Calculated properties

a mean-field microkinetic model on rev-vdW-DF2 (worse than guessing on published processes) predicts that thermal ALD of Rh on Rh(111) from Rh(acac)(CO)2, then N2O (doses: 10 Pa for 2 s then 100 Pa for 10 s, with 5 s purges, acac: acetylacetonate) (remark: this model missed its lab check; the model has no sink for the precursor's carbon, so any that stays limits growth; no sign that the precursor is stable; the precursor may go on decomposing, so the real window may end far lower; the film may be impure) has an atomic layer deposition window, upper temperature (scanned 50–400 °C) of 275 °C.
ωB97M-V//PBE0-D3(BJ) predicts that the gas-phase reaction Si2H6 → SiH3SiH + H2 (remark: this method missed its lab check on main-group barriers; the saddle lies below the separated products) has an activation enthalpy at 298 K (one step) of 208.9 kJ/mol.
DFT-PBEsol gives the coincidence interface of Ir(111) with β-Si3N4(0001) (matched at 25:3 surface cells, rotated by 30°, Si3N4 strained by 3.2% and 3.2%) (remark: the same calculation in r2SCAN missed its lab check; an idealized interface) a work of adhesion, Wad of 2.52 J/m2.
LAK with a full core hole on r2SCAN geometries gives an O atom (of a hydroxyl; neighbours In at 2.18 Å (which has 5 O), In at 2.20 Å (6 O); H at 0.970 Å; 0.97 Å from the defect) at interstitial H (charge +1; as a hydroxyl; nearest metals In at 2.6 Å, In at 2.6 Å, Ga at 2.8 Å, Zn at 3.4 Å and In at 3.5 Å) in low-density non-crystalline InGaZnO4 (mass density 4.75 g/cm³) (1 eV broadening, energy scale calibrated to ZnO's measured peak) (remark: such values missed their lab check; a learned potential made the glass) an O K-edge absorption onset at a cross section of 0.25 Mb of 532.99 eV, a center of gravity of the O K-edge absorption from 528 to 548 eV of 538.91 eV, an O K-edge XAS peak position (1st of 2 peaks) of 535.0 eV and an O K-edge photoabsorption peak location (no. 2 of 2) of 539.7 eV.
LC-ωPBE-D3(BJ)/SMD//B3LYP-D4 predicts that the aqueous oxidation of the Si-H bond of Si(AsH2)(SiH3)(OH)-H (a cluster model of silicon with arsenic) by H2O2 (3 further explicit waters, etchant at 1 mol/L, an alternative to the lowest path found, one-step oxidation) (remark: this method missed its lab check) has a ΔG‡ at 25 °C (maximum rise in G from the reactants or any prior minimum) of 187.5 kJ/mol.
optB88-vdW//rev-vdW-DF2 gives cyclo[CH2CH2CH2CHCHCH] adsorbed on Si-terminated Mo3Si(110) (remark: the same calculation in rev-vdW-DF2 missed its lab check) a ΔEf [CH4(g)/H2(g) reference] of 4.56 eV.
B2GP-PLYP-D3(BJ)//ωB97X-D3(BJ) gives the appearance of Cl⁺ from gaseous GaClI2 under electron impact (co-products: GaI2 + 2 e⁻) (remark: not checked against measurements) a 0 K thermochemical limit for the reaction of 16.83 eV.
DFT-r2SCAN gives a Ga atom (with a share of the trapped electrons; neighbours O at 1.88, 1.90 and 1.92 Å; nearest metal In at 2.58 Å; 1.55 Å from the defect) at an O vacancy holding one H (charge -1; as H on metal; the missing O was bonded to 1 In and 3 Zn; nearest metals Ga at 1.5 Å, In at 1.8 Å, Zn at 2.5 Å, Zn at 2.6 Å and Zn at 3.3 Å) in amorphous In-Ga-Zn oxide (In:Ga:Zn = 1:1:4) (remark: a learned potential made the glass; metals trap two of the electrons, and in HSE06 such forms are almost never as stable as charge +1) a ns(defect) − ns(no defect) within the same atom's sphere of 0.11.
PBE0-D3(BJ)//ωB97X-D3(BJ) predicts that the gas-phase dissociative ionization e⁻ + NbO(OMe)3 → Nb(OMe)3⁺ + O + 2 e⁻ (remark: not checked against measurements) has a 0 K thermochemical limit for the reaction of 13.20 eV.
r2SCAN+rVV10//rev-vdW-DF2 predicts that Ir2Zn11 in I-43m (remark: not checked against measurements) has a Gibbs energy of formation, harmonic approximation, 200 °C of -0.208 eV atom⁻¹, a Gibbs energy of formation, harmonic approximation, 300 °C of -0.206 eV atom⁻¹ and a Gibbs energy of formation, harmonic approximation, 400 °C of -0.203 eV atom⁻¹.
ωB97M-V//ωB97X-D3(BJ) gives the gas-phase dissociation ScCl2(OiPr) → ScCl2 + OiPr (remark: not checked against measurements) a D_0 of 5.07 eV.
HSE06 (partly with r2SCAN force constants) + T-matrix and Boltzmann transport predicts that Pt incorporated on the Al sublattice in aluminium nitride (neutral, 3 unpaired electrons, 1e20 defects/cm³, averaged over directions) (remark: the same calculation in r2SCAN missed its lab check; leaves out scattering by the defect's spin or reorientation) has a lattice thermal conductivity κL at 300 K in the mass-only approximation for defect scattering of 119 W/m·K and a phonon thermal conductivity at 300 K with defect-induced force-constant changes but no mass difference of 190 W/m·K.
r2SCAN+rVV10//rev-vdW-DF2 predicts that solid Cu2(C6H10)2(C2O4) (C6H10 has SMILES CCC#CCC, C2O4 has SMILES O=C([O-])C(=O)[O-]) (molecular crystal, space group P21/c, 2 formula units per primitive cell) (remark: the same calculation in rev-vdW-DF2 missed its lab check on differences between like compounds; melting and decomposition are ignored) has a log10(p_vap/Pa) at 25 °C of -11.8, a log10(p_vap/Pa) at 150 °C of -2.2, a log10(p_vap/Pa) at 200 °C of 0.2, a log10(p_vap/Pa) at 250 °C of 2.1 and a solid–vapour equilibrium temperature at 1 Torr of 523 K.
r2SCAN-D4//ωB97X-D3(BJ) predicts that the reactant complex of the gas-phase reaction Ru(dmbd)(CO)2 + cyclo[NHSiH2NHSiH2] → RuH(cyclo[NSiH2NHSiH2])(dmbd)(CO)2 (singlet; second reactant: a molecular model of a silazane ring of two Si; surface modeled: silicon nitride; dmbd: 2,3-dimethylbutadiene) (remark: not checked against measurements; a structure keeps a stray imaginary mode) has an enthalpy relative to the separated reactants at 298 K of -121.4 kJ/mol.
ωB97M-V/C-PCM//B3LYP-D4 predicts that the aqueous cleavage of the Si-Si bond of SiH3-SiH3 (a cluster model of silicon) by HF with HCl (3 further explicit waters, etchant at 1 mol/L, its parts already together, direct path with no adduct) (remark: this method missed its lab check; the change with temperature is unreliable) has a log10 k (Eyring, per bond, k in s⁻¹, 80 °C, 1 M preassociated etchant) of -6.2.
r2SCAN-D4//PBE0-D3(BJ) predicts that the gas-phase reaction AlH(CH3)I → Al(CH3) + HI (remark: the same calculation in ωB97M-V missed its lab check) has an enthalpy of reaction at 298 K of 277.9 kJ/mol.